Simulation summary

B2GP-PLYP-D3(BJ)//ωB97X-D3(BJ) run on gas-phase dissociative electron attachment e⁻ + SiH(NMe2)3 → Si(NMe2)3⁻ + H (remark: not checked against measurements) finished: minimum energy thermochemically required for the reaction at 0 K = 2.99 eV
DFT-PBEsol run on rutile TiO2 supercell (8 formula units) containing 2 interstitial Li plus 2 Sc substituting for Ti, lowest-energy ordering found, stress-free lattice, symmetry C2, ideal rutile axes chosen so that a ≤ b, single domain, mechanically clamped response at 0 K (remark: the same calculation in r2SCAN+rVV10 missed its lab check; the cell is polar, so this may be a frozen ferroelectric's response; undoped rutile TiO2 comes out much too soft) finished: orientationally averaged static dielectric constant = 58.7, εa(0) = 44.2, εb(0) = 50.7, static permittivity εc = 81.2
optB88-vdW//rev-vdW-DF2 run on formation of SiH3SiH2* and SiH2* from SiH3SiH2SiH2* on (10-11)-oriented hexagonal MoSi2 with a terminating Si layer (remark: not checked against measurements; a bond is so stretched that an adsorbate may be little more than its pieces) finished: reaction energy relative to isolated adsorbed species, without coadsorbate interactions = -0.44 eV
r2SCAN+rVV10 run on a shorted capacitor of wurtzite Al0.67Sc0.33N (0001) between Pt(111) electrodes, 8 cation planes thick, ordered alloy with zigzag chains of the rarer cation, at +1% biaxial strain, fcc Pt strained to fit the film, abrupt single-domain model (remark: this method missed its lab check; includes any change in the interface's bonding) finished: electron barrier with polarization pointing away from the electrode minus that with it pointing toward the electrode = -0.20 eV, switching-induced shift of the electron injection barrier, extrapolated to a thick film (P away from minus toward the electrode) = -0.20 eV, effective screening length λ_eff = -0.009 Å